Relaxed structures from a DFT study of N on O's site near the interface of monoclinic HfO2(001) on amorphous SiO2

They can include metastable forms and reference structures, such as a clean host or a free molecule. Learned potentials proposed many of the starting structures, and made any amorphous part.

A periodic cell (Hf50NO177Si39, charge +1), relaxed in r2SCAN:
267
Lattice="11.4649 0 0 0.1224 11.5557 0 0 0 26.6217" pbc="T T T"
O 0.554 4.035 0.037
O 10.369 1.856 0.075
O 2.889 8.623 0.08
O 7.925 8.815 0.11
O 3.397 11.361 0.072
O 1.199 6.705 0.208
O 9.652 5.223 0.54
O 0.578 9.276 0.5
O 7.413 0.238 0.597
N 2.755 2.215 0.557
Hf 5.651 11.37 0.603
O 5.471 6.875 0.792
Hf 3.533 6.739 0.954
Hf 9.981 8.988 0.972
Hf 7.73 4.496 1.134
Hf 0.674 2.185 1.2
Hf 9.087 0.757 1.385
Hf 4.588 3.067 1.486
Hf 0.135 5.551 1.591
Hf 2.372 10.062 1.559
O 8.264 2.723 1.739
O 3.582 4.84 1.735
Hf 6.803 7.97 1.666
O 1.158 0.289 1.79
O 5.796 9.692 1.839
O 10.626 7.324 1.99
O 5.416 1.385 2.389
O 7.75 6.108 2.407
O 10.09 10.665 2.391
O 0.881 3.731 2.542
O 3.266 8.313 2.557
O 10.749 1.709 2.739
O 6.242 4.018 2.671
O 8.588 8.634 2.71
O 1.67 6.239 2.821
O 3.809 10.926 2.781
O 3.507 2.808 3.249
O 10.338 5.105 3.241
O 8.106 0.564 3.264
O 1.214 9.706 3.261
O 5.895 7.564 3.485
Hf 7.112 2.297 3.657
Hf 2.57 4.6 3.726
Hf 9.488 6.949 3.708
Hf 4.82 9.322 3.738
Hf 0.309 11.54 3.668
Hf 3.953 0.983 4.071
Hf 6.299 5.661 4.143
Hf 1.755 7.911 4.138
Hf 8.643 10.288 4.089
Hf 10.836 3.329 4.155
O 1.914 0.751 4.419
O 4.301 5.365 4.439
O 6.631 10.026 4.428
O 8.823 3.033 4.466
O 11.214 7.536 4.561
O 5.86 1.307 5.029
O 10.528 10.531 5.04
O 1.292 3.613 5.105
O 8.202 5.909 5.084
O 3.638 8.232 5.149
O 11.132 1.452 5.335
O 6.567 3.772 5.317
O 4.362 10.71 5.341
O 2.053 6.053 5.409
O 8.934 8.372 5.361
O 3.578 2.015 5.909
O 1.35 8.952 5.918
O 8.266 11.274 5.916
O 10.477 4.353 5.959
O 5.944 6.562 6.023
Hf 1.569 1.715 6.304
Hf 8.457 4.041 6.33
Hf 10.831 8.604 6.348
Hf 6.272 10.942 6.301
Hf 3.919 6.338 6.377
Hf 9.887 0.398 6.718
Hf 5.307 2.731 6.712
Hf 0.754 5.043 6.803
Hf 7.685 7.327 6.779
Hf 3.094 9.632 6.755
O 2.128 11.425 7.041
O 8.943 2.217 7.105
O 4.353 4.513 7.121
O 6.699 9.103 7.083
O 11.307 6.84 7.23
O 6.2 1.027 7.65
O 10.873 10.257 7.645
O 1.643 3.331 7.714
O 8.564 5.633 7.746
O 3.997 7.932 7.759
O 0.087 1.272 7.949
O 4.771 10.501 7.93
O 6.996 3.614 7.965
O 2.438 5.897 8.041
O 9.339 8.178 8.027
O 8.817 0.069 8.52
O 4.277 2.42 8.535
O 2.003 9.282 8.513
O 11.15 4.695 8.623
O 6.658 7.02 8.668
Hf 7.902 1.863 8.902
Hf 5.663 8.795 8.949
Hf 1.082 11.1 8.891
Hf 3.32 4.196 8.985
Hf 10.224 6.505 9.077
Hf 4.696 0.585 9.292
Hf 0.156 2.88 9.384
Hf 7.094 5.193 9.432
Hf 9.379 9.814 9.37
Hf 2.492 7.536 9.467
O 2.699 0.249 9.665
O 7.387 9.527 9.722
O 9.628 2.437 9.853
O 5.089 4.882 9.858
O 0.524 7.084 9.926
O 11.263 10.112 10.211
O 6.59 0.832 10.252
O 2.026 3.167 10.309
O 8.963 5.361 10.38
O 4.433 7.726 10.387
O 7.323 3.286 10.524
O 5.134 10.226 10.516
O 0.455 0.982 10.553
O 2.83 5.596 10.65
O 9.682 7.911 10.729
O 4.316 1.614 11.072
O 2.117 8.82 11.117
O 8.976 10.939 11.145
O 11.254 3.853 11.264
Hf 2.312 1.209 11.543
O 6.718 6.106 11.517
Hf 9.212 3.621 11.59
Hf 4.712 5.907 11.648
Hf 7.058 10.462 11.609
Hf 0.113 8.238 11.723
Hf 6.128 2.19 11.803
Hf 3.864 9.456 11.911
Hf 10.762 11.52 11.856
Hf 1.559 4.58 12.05
O 3.032 11.134 12.342
Hf 8.4 7.029 12.406
O 7.51 8.756 12.374
O 5.012 3.855 12.507
O 1.467 6.878 12.601
O 11.022 9.819 12.726
O 9.649 1.649 12.788
O 7.218 0.664 12.879
O 2.55 2.886 12.862
O 7.619 3.065 13.042
O 4.026 7.689 12.998
O 9.344 4.941 13.087
O 5.459 10.511 13.099
O 0.725 0.671 13.151
O 10.477 7.069 13.177
O 3.284 5.382 13.299
O 4.794 1.598 13.616
Si 8.264 1.699 13.648
Si 4.003 3.103 13.576
Si 2.729 6.884 13.615
O 0.468 4.777 13.66
Si 10.579 5.581 13.945
Si 5.057 0.052 14.265
O 1.644 9.864 14.286
O 8.064 6.948 14.382
Si 0.884 11.332 14.494
O 3.885 3.498 15.096
O 2.338 7.439 15.086
O 3.957 11.059 15.124
O 10.832 11.068 15.057
O 8.239 1.675 15.27
O 6.178 0.252 15.399
O 10.398 5.39 15.542
O 9.003 9.145 15.496
Si 1.646 8.836 15.557
O 1.569 0.461 15.744
Si 8.255 7.715 15.778
O 0.092 8.674 15.949
Si 10.381 9.807 15.989
Si 6.927 1.4 16.243
O 6.05 2.768 16.401
Si 2.941 11.168 16.363
Si 4.655 3.606 16.506
O 6.819 7.97 16.451
O 2.462 9.641 16.72
O 4.83 5.191 16.762
O 9.072 6.95 16.983
Si 10.281 5.881 17.078
O 0.2 6.579 17.547
O 10.23 10.345 17.487
O 3.474 0.361 17.626
O 3.645 3.004 17.602
O 7.228 0.823 17.721
O 4.617 7.748 17.663
Si 6.112 8.386 17.826
Si 4.255 6.182 17.92
O 6.296 9.977 17.968
O 2.674 6.022 18.096
O 10.044 4.717 18.225
Si 3.179 1.73 18.465
O 1.6 1.762 18.771
Si 1.253 6.384 18.751
Si 7.068 11.152 18.776
Si 10.106 10.614 19.061
O 6.686 7.745 19.218
O 5.024 5.696 19.26
O 10.823 0.388 19.415
O 8.518 10.741 19.392
O 1.371 7.73 19.623
Si 10.768 4.4 19.677
O 0.723 5.18 19.691
O 4.072 1.773 19.802
Si 0.439 1.491 19.873
O 10.78 9.396 19.897
O 11.048 2.849 19.994
O 6.063 11.507 19.989
Si 6.19 6.463 20.065
O 7.446 5.5 20.318
Si 0.752 8.927 20.488
O 1.839 10.138 20.482
Si 4.867 0.814 20.832
O 9.873 4.917 20.93
O 1.198 1.01 21.247
Si 8.39 4.998 21.525
O 5.518 6.818 21.516
Si 2.211 11.244 21.625
O 3.819 11.517 21.596
O 5.798 1.656 21.855
O 7.846 3.535 22.024
O 5.329 4.182 22.02
O 0.546 8.473 22.041
Si 6.366 3.019 22.473
Si 5.069 5.68 22.57
O 8.314 6.1 22.747
O 3.565 5.77 23.094
O 1.711 10.594 23.054
Si 0.743 9.312 23.406
O 5.986 5.804 23.913
Si 7.405 6.532 24.023
O 10.774 9.782 23.976
O 6.462 2.813 24.1
O 10.048 0.679 24.309
O 7.151 8.097 24.271
O 3.292 1.405 24.433
O 11.212 2.952 24.396
O 1.728 4.618 24.355
Si 3.237 5.113 24.542
O 8.257 10.371 24.491
O 1.33 8.36 24.584
O 10.723 5.464 24.769
Si 9.783 10.735 24.794
O 4.149 3.803 24.927
Si 0.343 4.307 25.044
Si 11.008 1.587 25.19
Si 7.268 9.363 25.283
Si 5.522 3.065 25.365
O 8.127 5.932 25.372
O 0.99 1.011 25.739
O 3.476 6.146 25.713
O 5.914 10.127 25.688
Si 2.68 1.085 25.846
Si 9.692 6.156 25.791
O 10.114 7.67 26.013
Si 1.385 8.189 26.18
O 5.231 1.802 26.364
O 9.946 10.744 26.421
O 6.16 4.015 26.585

A periodic cell (Hf50NO177Si39, charge +2, net moment 1 μB), relaxed in r2SCAN:
267
Lattice="11.4649 0 0 0.1224 11.5557 0 0 0 26.6217" pbc="T T T"
O 10.423 1.825 0.027
O 2.904 8.638 0.043
O 1.229 6.71 0.214
O 7.949 8.822 0.161
O 3.589 11.329 0.16
O 7.37 0.358 0.517
O 0.582 9.275 0.481
N 2.852 2.308 0.62
O 9.638 5.167 0.57
O 5.565 6.782 0.738
Hf 5.696 11.215 0.744
Hf 3.605 6.787 0.876
Hf 7.669 4.484 1.049
Hf 9.997 8.978 0.978
Hf 0.72 2.199 1.171
Hf 9.079 0.753 1.341
Hf 0.15 5.55 1.588
Hf 2.393 10.066 1.552
O 1.209 0.304 1.74
O 8.271 2.759 1.687
Hf 4.537 3.239 1.681
Hf 6.873 7.872 1.692
O 3.537 4.972 1.82
O 5.887 9.618 1.898
O 10.626 7.309 1.979
O 5.352 1.41 2.242
O 7.782 6.05 2.38
O 10.083 10.668 2.367
O 0.914 3.72 2.527
O 3.284 8.295 2.53
O 10.76 1.711 2.681
O 6.249 4.039 2.658
O 8.613 8.605 2.729
O 3.873 10.883 2.78
O 1.575 6.255 2.895
O 8.072 0.547 3.197
O 1.233 9.723 3.236
O 10.371 5.101 3.253
O 3.542 2.88 3.381
O 5.904 7.52 3.47
Hf 7.143 2.298 3.639
Hf 0.308 11.552 3.643
Hf 9.517 6.93 3.728
Hf 2.527 4.674 3.806
Hf 4.835 9.285 3.771
Hf 3.947 0.966 4.075
Hf 1.749 7.934 4.144
Hf 8.65 10.278 4.093
Hf 10.844 3.323 4.151
Hf 6.302 5.651 4.195
O 1.919 0.757 4.39
O 6.641 9.993 4.443
O 8.829 3.011 4.45
O 4.302 5.375 4.477
O 11.217 7.561 4.564
O 5.863 1.31 4.957
O 10.536 10.544 5.013
O 1.284 3.62 5.119
O 8.211 5.912 5.086
O 3.641 8.23 5.153
O 11.14 1.45 5.307
O 6.58 3.765 5.31
O 4.372 10.711 5.34
O 2.053 6.067 5.438
O 8.944 8.382 5.372
O 3.588 1.961 5.934
O 1.353 8.964 5.914
O 8.268 11.298 5.882
O 10.475 4.347 5.951
O 5.953 6.571 6.04
Hf 1.571 1.713 6.314
Hf 8.462 4.042 6.346
Hf 6.278 10.938 6.308
Hf 3.921 6.34 6.413
Hf 10.836 8.608 6.367
Hf 9.889 0.405 6.716
Hf 5.303 2.732 6.716
Hf 0.743 5.041 6.831
Hf 7.698 7.338 6.802
Hf 3.094 9.636 6.773
O 2.121 11.422 7.035
O 8.951 2.222 7.102
O 4.356 4.51 7.126
O 6.713 9.116 7.095
O 11.308 6.845 7.235
O 6.201 1.032 7.625
O 10.87 10.265 7.635
O 1.645 3.323 7.717
O 8.567 5.633 7.745
O 4.001 7.938 7.769
O 0.084 1.273 7.939
O 4.774 10.503 7.932
O 6.999 3.614 7.962
O 9.342 8.18 8.037
O 2.442 5.893 8.054
O 8.806 0.067 8.502
O 4.291 2.428 8.54
O 1.997 9.283 8.512
O 11.148 4.695 8.626
O 6.666 7.028 8.674
Hf 7.903 1.867 8.907
Hf 1.08 11.103 8.898
Hf 3.324 4.197 9.005
Hf 5.663 8.801 8.968
Hf 10.222 6.511 9.099
Hf 4.692 0.589 9.299
Hf 0.156 2.878 9.397
Hf 7.093 5.198 9.446
Hf 9.373 9.822 9.382
Hf 2.491 7.54 9.491
O 2.696 0.257 9.661
O 7.385 9.53 9.733
O 9.627 2.434 9.851
O 5.089 4.889 9.863
O 0.525 7.08 9.938
O 6.587 0.841 10.244
O 11.259 10.123 10.208
O 2.027 3.173 10.313
O 8.967 5.36 10.376
O 4.437 7.732 10.395
O 7.324 3.291 10.525
O 5.132 10.234 10.523
O 0.454 0.988 10.551
O 2.834 5.603 10.662
O 9.684 7.914 10.735
O 4.314 1.617 11.074
O 2.116 8.824 11.121
O 8.973 10.951 11.142
O 11.253 3.854 11.264
O 6.721 6.109 11.518
Hf 2.309 1.216 11.553
Hf 9.211 3.622 11.597
Hf 7.056 10.469 11.622
Hf 4.711 5.913 11.664
Hf 0.111 8.235 11.739
Hf 6.124 2.197 11.807
Hf 3.863 9.464 11.924
Hf 10.76 11.529 11.861
Hf 1.553 4.59 12.069
O 3.026 11.14 12.341
Hf 8.393 7.036 12.429
O 7.509 8.766 12.383
O 5.01 3.864 12.506
O 1.463 6.876 12.612
O 11.019 9.825 12.724
O 9.646 1.659 12.788
O 7.217 0.673 12.88
O 2.55 2.895 12.868
O 7.614 3.073 13.041
O 4.023 7.691 13.002
O 0.724 0.68 13.15
O 9.337 4.949 13.084
O 5.457 10.524 13.106
O 10.47 7.074 13.192
O 3.282 5.387 13.309
O 4.794 1.612 13.62
Si 4.003 3.117 13.583
Si 2.725 6.889 13.626
Si 8.261 1.71 13.653
O 0.453 4.771 13.668
Si 10.569 5.581 13.956
Si 5.059 0.066 14.274
O 1.642 9.873 14.29
O 8.046 6.947 14.396
Si 0.884 11.343 14.495
O 3.89 3.524 15.101
O 2.336 7.45 15.094
O 3.957 11.073 15.129
O 10.831 11.081 15.051
O 8.237 1.693 15.273
O 6.18 0.27 15.405
O 10.377 5.385 15.549
O 9.013 9.148 15.462
Si 1.646 8.849 15.566
O 1.567 0.473 15.744
Si 8.257 7.732 15.78
O 0.094 8.693 15.968
Si 10.376 9.82 15.981
Si 6.925 1.423 16.247
O 6.045 2.787 16.408
Si 2.938 11.18 16.365
Si 4.653 3.627 16.514
O 6.831 8.023 16.458
O 2.465 9.654 16.726
O 4.842 5.207 16.789
O 9.08 6.973 16.986
Si 10.277 5.889 17.083
O 0.217 6.559 17.532
O 10.186 10.362 17.473
O 3.459 0.38 17.631
O 3.629 3.025 17.599
O 7.225 0.857 17.731
O 4.623 7.774 17.662
Si 6.104 8.44 17.82
Si 4.276 6.208 17.939
O 6.249 10.034 17.965
O 2.698 6.034 18.129
O 10.027 4.741 18.245
Si 3.147 1.753 18.453
Si 1.258 6.374 18.749
O 1.567 1.779 18.759
Si 7.047 11.187 18.778
Si 10.074 10.622 19.048
O 6.697 7.828 19.219
O 5.065 5.754 19.282
O 10.796 0.391 19.406
O 8.489 10.752 19.395
O 1.338 7.717 19.629
Si 10.766 4.409 19.683
O 0.735 5.16 19.682
O 4.024 1.796 19.805
Si 0.408 1.498 19.859
O 10.749 9.398 19.877
O 5.932 0.003 20.003
O 11.016 2.853 20.003
Si 6.222 6.549 20.073
O 7.497 5.617 20.344
Si 0.715 8.922 20.472
O 1.813 10.126 20.46
Si 4.825 0.839 20.822
O 9.9 4.944 20.956
O 1.17 1.005 21.233
Si 8.408 5.011 21.522
O 5.554 6.905 21.532
Si 2.178 11.232 21.595
O 3.785 11.538 21.604
O 5.705 1.706 21.88
O 7.836 3.52 21.899
O 5.338 4.266 21.95
O 0.494 8.481 22.031
Si 6.353 3.079 22.387
Si 5.057 5.748 22.534
O 8.302 5.999 22.843
O 3.536 5.847 23.02
O 1.695 10.58 23.03
Si 0.721 9.312 23.393
O 5.914 5.814 23.929
O 6.48 2.96 24.029
O 10.773 9.815 23.996
Si 7.368 6.455 24.085
O 9.941 0.704 24.273
O 11.193 2.99 24.312
O 1.646 4.744 24.271
O 7.198 8.024 24.349
Si 3.179 5.16 24.444
O 8.226 10.335 24.5
O 1.305 8.348 24.571
O 4.02 3.765 24.707
O 2.159 1.283 24.799
O 10.634 5.443 24.773
Si 9.743 10.742 24.787
Si 0.312 4.338 25.007
Si 10.917 1.644 25.091
Si 5.382 3.05 25.178
Si 7.275 9.316 25.323
O 8.039 5.817 25.476
O 0.96 1.032 25.628
O 4.84 1.516 25.578
O 3.498 6.096 25.68
Si 9.636 6.109 25.834
O 5.91 10.033 25.759
Si 3.293 1.18 26.018
O 10.051 7.626 26.029
Si 1.391 8.189 26.165
O 9.918 10.761 26.415
O 5.961 3.664 26.602
O 0.57 4.027 26.608

A periodic cell (Hf50NO177Si39, net moment 1 μB), relaxed in r2SCAN:
267
Lattice="11.4649 0 0 0.1224 11.5557 0 0 0 26.6217" pbc="T T T"
O 10.467 1.799 0.062
O 0.479 4.069 0.059
O 2.9 8.593 0.072
O 7.941 8.843 0.115
O 3.468 11.278 0.144
O 1.199 6.684 0.21
O 7.413 0.327 0.539
O 0.584 9.255 0.48
N 2.755 2.315 0.6
O 9.595 5.226 0.576
Hf 5.656 11.355 0.575
O 5.545 6.835 0.766
Hf 3.592 6.751 0.932
Hf 9.994 8.988 0.967
Hf 7.644 4.506 1.127
Hf 0.782 2.207 1.196
Hf 9.107 0.788 1.354
Hf 4.413 3.073 1.471
Hf 2.385 10.074 1.537
Hf 0.121 5.547 1.597
O 8.269 2.758 1.709
Hf 6.819 7.984 1.673
O 1.124 0.246 1.773
O 3.572 4.919 1.816
O 5.787 9.699 1.828
O 10.614 7.329 1.994
O 5.382 1.41 2.313
O 7.754 6.13 2.413
O 10.07 10.676 2.376
O 0.893 3.746 2.563
O 3.274 8.304 2.554
O 10.756 1.718 2.741
O 6.266 4.061 2.69
O 8.586 8.648 2.714
O 3.784 10.91 2.838
O 1.605 6.258 2.866
O 8.084 0.579 3.225
O 3.539 2.867 3.339
O 10.33 5.111 3.26
O 1.206 9.701 3.262
O 5.885 7.572 3.474
Hf 7.09 2.317 3.617
Hf 0.307 11.542 3.637
Hf 9.479 6.951 3.705
Hf 4.804 9.328 3.743
Hf 2.559 4.645 3.754
Hf 3.939 1 4.054
Hf 10.828 3.324 4.141
Hf 6.292 5.673 4.139
Hf 1.74 7.929 4.129
Hf 8.634 10.315 4.066
O 1.899 0.784 4.408
O 6.623 10.034 4.424
O 8.804 3.035 4.46
O 4.297 5.407 4.473
O 11.198 7.553 4.568
O 5.847 1.32 4.998
O 10.512 10.539 5.029
O 1.276 3.624 5.125
O 8.19 5.916 5.09
O 3.625 8.246 5.156
O 11.119 1.459 5.341
O 6.551 3.782 5.322
O 2.043 6.062 5.434
O 8.918 8.38 5.366
O 4.359 10.719 5.36
O 3.571 1.993 5.937
O 1.339 8.96 5.928
O 8.255 11.303 5.897
O 10.462 4.354 5.965
O 5.94 6.586 6.037
Hf 1.557 1.727 6.296
Hf 8.445 4.047 6.316
Hf 10.819 8.615 6.34
Hf 6.264 10.955 6.289
Hf 3.916 6.352 6.382
Hf 9.878 0.408 6.7
Hf 5.293 2.741 6.698
Hf 0.737 5.047 6.798
Hf 7.679 7.34 6.775
Hf 3.083 9.644 6.75
O 2.106 11.43 7.04
O 8.933 2.226 7.106
O 4.339 4.521 7.127
O 6.697 9.124 7.091
O 11.29 6.847 7.232
O 6.19 1.043 7.639
O 10.859 10.273 7.642
O 1.634 3.341 7.725
O 8.553 5.645 7.748
O 3.989 7.951 7.768
O 4.763 10.516 7.938
O 0.075 1.285 7.954
O 6.988 3.626 7.964
O 9.33 8.191 8.036
O 2.429 5.91 8.053
O 8.797 0.075 8.513
O 4.278 2.436 8.546
O 1.992 9.294 8.518
O 11.137 4.704 8.63
O 6.649 7.034 8.676
Hf 7.892 1.874 8.89
Hf 5.653 8.809 8.945
Hf 1.07 11.109 8.883
Hf 3.309 4.206 8.982
Hf 10.214 6.515 9.072
Hf 4.687 0.598 9.284
Hf 0.149 2.889 9.38
Hf 7.086 5.203 9.418
Hf 9.367 9.83 9.361
Hf 2.482 7.548 9.461
O 2.689 0.261 9.665
O 7.379 9.533 9.731
O 9.617 2.443 9.854
O 5.08 4.899 9.859
O 0.513 7.097 9.927
O 6.579 0.84 10.247
O 11.248 10.121 10.21
O 2.015 3.174 10.316
O 8.949 5.37 10.38
O 4.421 7.735 10.392
O 7.311 3.296 10.52
O 5.125 10.234 10.519
O 0.445 0.989 10.555
O 2.818 5.603 10.655
O 9.672 7.912 10.741
O 4.307 1.618 11.078
O 2.103 8.834 11.119
O 8.965 10.952 11.145
O 11.242 3.865 11.264
Hf 2.304 1.215 11.538
O 6.708 6.121 11.526
Hf 9.2 3.632 11.578
Hf 4.704 5.922 11.64
Hf 7.049 10.466 11.607
Hf 0.104 8.244 11.721
Hf 6.119 2.198 11.793
Hf 10.751 11.526 11.85
Hf 3.847 9.467 11.906
Hf 1.548 4.587 12.048
Hf 8.393 7.039 12.4
O 7.511 8.769 12.388
O 3.019 11.146 12.351
O 5.003 3.862 12.503
O 1.454 6.884 12.602
O 11.016 9.829 12.729
O 9.639 1.654 12.789
O 7.204 0.672 12.879
O 2.54 2.893 12.864
O 7.607 3.074 13.037
O 4.012 7.708 13.003
O 9.334 4.948 13.082
O 5.45 10.515 13.102
O 0.707 0.68 13.158
O 10.469 7.076 13.189
O 3.279 5.394 13.298
O 4.787 1.607 13.621
Si 8.252 1.709 13.64
Si 3.995 3.111 13.568
Si 2.717 6.893 13.61
O 0.458 4.776 13.663
Si 10.57 5.581 13.94
Si 5.048 0.06 14.259
O 1.633 9.868 14.291
O 8.052 6.947 14.386
Si 0.869 11.335 14.493
O 3.879 3.511 15.09
O 2.329 7.442 15.088
O 3.947 11.072 15.124
O 10.822 11.069 15.068
O 8.224 1.686 15.265
O 6.167 0.254 15.4
O 10.376 5.376 15.538
O 8.999 9.142 15.502
Si 1.64 8.839 15.558
O 1.554 0.462 15.747
Si 8.248 7.712 15.777
O 11.553 8.676 15.962
Si 10.374 9.806 15.996
Si 6.917 1.404 16.237
O 6.034 2.768 16.409
Si 2.93 11.172 16.359
Si 4.641 3.61 16.501
O 6.817 7.981 16.458
O 2.459 9.643 16.72
O 4.826 5.193 16.767
O 9.065 6.945 16.985
Si 10.269 5.87 17.071
O 0.197 6.556 17.53
O 10.219 10.34 17.496
O 3.458 0.365 17.627
O 3.619 3.008 17.588
O 7.227 0.829 17.716
O 4.61 7.754 17.66
Si 6.101 8.4 17.825
Si 4.254 6.187 17.921
O 6.274 9.993 17.969
O 2.674 6.019 18.1
O 10.033 4.71 18.224
Si 3.158 1.736 18.457
Si 1.245 6.374 18.74
O 1.578 1.763 18.767
Si 7.056 11.164 18.774
Si 10.091 10.61 19.068
O 6.675 7.77 19.22
O 5.029 5.708 19.259
O 10.805 0.385 19.421
O 8.501 10.741 19.393
O 1.348 7.726 19.6
Si 10.757 4.397 19.677
O 0.717 5.171 19.682
O 4.051 1.788 19.793
Si 0.424 1.487 19.876
O 10.76 9.392 19.908
O 11.035 2.846 20
O 6.058 11.537 19.986
Si 6.184 6.488 20.072
O 7.45 5.539 20.322
Si 0.738 8.914 20.484
O 1.822 10.128 20.459
Si 4.846 0.831 20.825
O 9.867 4.925 20.927
O 1.19 0.999 21.242
Si 8.382 5.001 21.524
O 5.501 6.853 21.51
Si 2.198 11.223 21.611
O 3.803 11.513 21.569
O 5.749 1.688 21.857
O 7.834 3.525 21.972
O 5.337 4.231 22.005
O 0.557 8.445 22.031
Si 6.353 3.049 22.459
Si 5.045 5.72 22.571
O 8.301 6.068 22.769
O 1.704 10.566 23.032
O 3.533 5.811 23.073
Si 0.752 9.276 23.406
O 5.951 5.862 23.913
Si 7.396 6.529 24.04
O 10.777 9.727 23.97
O 6.478 2.855 24.081
O 10.174 0.642 24.291
O 7.221 8.105 24.265
O 11.286 2.927 24.4
O 1.684 4.698 24.374
O 3.305 1.204 24.467
Si 3.217 5.123 24.52
O 8.29 10.396 24.476
O 1.347 8.327 24.578
O 4.141 3.799 24.758
O 10.64 5.415 24.77
Si 9.825 10.728 24.786
Si 0.315 4.313 25.068
Si 11.13 1.549 25.191
Si 5.447 3.034 25.299
Si 7.31 9.377 25.274
O 8.071 5.901 25.401
O 1.132 0.999 25.699
O 3.511 6.112 25.717
O 5.942 10.112 25.659
Si 9.647 6.127 25.82
Si 2.821 1.106 26.03
O 10.082 7.642 26.016
O 5.034 1.657 26.094
Si 1.399 8.159 26.182
O 9.96 10.735 26.41
O 6.04 3.858 26.617
